Simulation summary

Calculations on In3Ga2AlSb6 in P3m1 (P3m1 order with 12% unlike pairs) with DFT (PBE) (remark: doubtful: it includes the strain energy of another functional's geometry) yield an energy relative to the P3m1 order with 0% unlike pairs of 0.376 meV/atom.

Calculations on TiSnSe4 in P3m1 (P3m1 order with 50% unlike pairs) with DFT (PBEsol) (remark: doubtful: it includes the strain energy of another functional's geometry) yield an energy relative to the P3m1 order with 0% unlike pairs of 18.72 meV/atom.